Computed values

Formula, Symmetry, Case, Method, Remark, Result
perovskite BaTiO3 with 1 Na for Ba and 1 Ta for Ti in 8 formula units, -, "one quasi-random cell, stress-free, space group Cm, pseudocubic axes a ≤ b ≤ c", LDA, "the same calculation in r2SCAN+rVV10 missed its lab check; the cell is polar, so this may be a frozen ferroelectric's response", frequency of the soft mode polarized along a 157 cm⁻¹; ω_soft (E ∥ b) 157 cm⁻¹; soft-mode frequency (E ∥ c) 200 cm⁻¹; soft-mode fraction of the ionic dielectric constant along a 0.16; proportion of the ionic dielectric response along b arising from the soft phonon 0.16; fractional soft-mode contribution to ε_ion along c 0.25
α-aluminium oxide, -, "La–vacancy complex (La_Al–V_O), charge -1, spin 1/2, about C1 symmetry, nucleus: O with 4 Al at 1.86 to 2.06 Å, 2.9 Å from the atom with the most spin", r²SCAN on HSE06 geometries, -, eQV_zz/h at the ¹⁷O nucleus 2.65 MHz; spin density integrated over the atom's Voronoi cell 0.024 electrons
hexafluoroacetylacetone (enol) adsorbed on bare bixbyite In2O3(111), -, "coverage 0.56 per nm², intact", rev-vdW-DF2//r²SCAN+rVV10, not checked against measurements, "energy of adsorption, negative when adsorption is favorable -1.73 eV"
the reaction Al(CH3)2Cl* → Al(CH3)2* + Cl* on Al/Ni-terminated NiAl(110) precovered with 3.0 (EtCp) per nm², -, 1.64 nm² cell, RPBE//rev-vdW-DF2, "it may split as it lands; getting through the layer probably has a higher barrier; the reactant is unbound in this method, so this means little", "forward barrier Ea,fwd, referenced to the adsorbed reactant 1.19 eV"
splitting of surface-bound CH₃OH into surface-bound CH₂OH and H on the iridium (211) surface already carrying 1.6 cyclopentadienyl ligands per square nanometer, -, slab cell with a surface area of 1.82 nm², RPBE//rev-vdW-DF2, not checked against measurements, "energy change of the surface reaction, each species adsorbed on its own -0.62 eV"
carborundum, F4̄3m, pure shear stress on the (001) plane in the [110] direction, r2SCAN, -, stored elastic energy under 1.4% shear deformation 1.7 meV per atom; stored elastic energy under 3.5% shear deformation 10.3 meV per atom; stored elastic energy under 7% shear deformation 41.1 meV per atom; stored elastic energy under 10.5% shear deformation 91.6 meV per atom; stored elastic energy under 14% shear deformation 160.3 meV per atom; stored elastic energy under 17.5% shear deformation 245.3 meV per atom
an O vacancy with added F near the interface of amorphous Al2O3 on amorphous InGaZnO4, -, 6.4 Å into the amorphous InGaZnO4 from interface 1, HSE06, one site in one model; the defect moves or rebonds away from this site; a lower structure may be missing; not checked against measurements, "fluorine binding energy with respect to interstitial F 6.3 Å into amorphous InGaZnO₄ (positive = bound), Fermi level at the valence-band maximum of amorphous InGaZnO₄ 0.62 eV; binding energy (positive if bound) relative to interstitial F 6.3 Å into the amorphous InGaZnO₄, Fermi level at mid-gap of amorphous InGaZnO₄ 0.62 eV"
Cl-passivated 2×1 Si(100) surface with each dimer atom capped by a single Cl, -, "one impact of a neutral 50 eV Kr atom, θi = 0°, b = 1.91 Å from Si at −1.2 Å and 0.14 Å from Si at −2.5 Å relative to the top, T_slab = 0 K, at max force on the projectile", PBEsol on r²SCAN geometries, "not checked against measurements; one trajectory, not a mean", potential energy with respect to the substrate at rest and the projectile at infinite separation 16.86 eV
monoclinic HfO2, P21/c, "N on O's site next to Ta on Hf's site, charge +1, spin 1/2, on the O site with 3 Hf at a mean 2.08 Å, about C1 symmetry, nucleus: O with 3 Hf at 2.03 to 2.16 Å, 2.8 Å from the atom with the most spin", r²SCAN on HSE06 geometries, this charge is never the stable one; in a test radical the isotropic part was over 25% off the all-electron value, isotropic ¹⁷O hyperfine constant A_iso -11.3 MHz; electron–nuclear dipolar coupling constant T for ¹⁷O (A∥ = A_iso + 2T) -5.55 MHz
polar orthorhombic HfO₂ (space group Pca2_1) with 6.25% of the cations replaced by Y and 3.12% of the anions replaced by H, -, "fully relaxed, one Hf₃₀Y₂O₆₂H₂ SQS, uniform shift-across (SA) switching path through Pbcm, O passing through the cation planes", r²SCAN+rVV10, -, average displacement of the anions with respect to the cations 0.709 Å; path-averaged dynamical charge of the anion -1.96 e
cubic diamond (carbon), -, "Be–Si complex (Be_C–Si_C), charge -1, spin 1/2, about C3v symmetry, nucleus: C with 3 C at 1.51 to 1.53 Å and 1 Be at 1.61 Å, 2.51 Å from the atom with the most spin, mean of 3 alike", DD-PBE0 on HSE06 geometries, -, carbon-13 contact hyperfine coupling 17.2 MHz; dipolar ¹³C hyperfine coupling constant T (A∥ = a_iso + 2T) 7.65 MHz; spin density integrated over the atom's Voronoi cell 0.061 electrons
Ta₄N₅, I4/m, "neutral N vacancy (V_N), most stable N vacancy, N chemical potential set to that of the pure element", PBEsol on rescaled r²SCAN geometries, not checked against measurements, defect formation energy 2.93 eV
the aqueous oxidation of the Si-H bond of Si(GeH3)(SiH3)2-H (a cluster model of SiGe) by H2O2, -, "3 further explicit waters, etchant at 1 mol/L, multistep oxidation", r²SCAN-D4/SMD//B3LYP-D4, this method missed its lab check, "overall free-energy barrier ΔG‡ (25 °C, largest climb from the reactants or any earlier minimum) 101.1 kJ/mol; log₁₀(k_TST/s⁻¹) per bond (25 °C, [etchant] = 1 M) -4.9"
"1,3-cyclohexadiene on CH₂CHCH₂-precovered Rh(111), 3.0 CH₂CHCH₂ per nm²", -, "1.01 nm² cell, chd: 1,3-cyclohexadiene", r²SCAN+rVV10//rev-vdW-DF2, "the same calculation in rev-vdW-DF2 missed its lab check on clean surfaces; the layer rearranges into a higher form than its reference, and a lower one may exist; the slab's lower magnetic state isn't used", Ead (negative = bound) -1.69 eV; weakening of adsorption relative to the clean surface (positive if weaker) 1.12 eV
surface reaction Mo(C₆H₆)₂(NH₃)(ads) → Mo(C₆H₆)(NH₃)(ads) + C₆H₆(ads) on Mo/N-terminated β-Mo₂N(001), -, -, harmonic transition-state theory on RPBE//rev-vdW-DF2, "an adsorbate's ring lies on the surface, and has nearly left its metal; close to its periodic image, so may depend on the cell's size", "log10 of the site-normalized backward rate constant in s⁻¹ at unit coverages, 300 °C 3.2"
"ZrF₄ (β polymorph), (1̄11) surface", -, "ligand transfer F* + BBr3 → Br* + BFBr2, which hands Br to a top Zr atom (originally bonded to 6 F), 1.80 nm² slab cell", ωB97M-V//r²SCAN+rVV10, r2SCAN+rVV10 missed its lab check on barriers, "activation barrier relative to the adsorbed state 0.46 eV; ETS relative to the separated reactants -0.11 eV; ETS − E_products(ads) 0.79 eV; overall activation energy with desorption included, taken as the largest climb from any state to a later one 0.50 eV"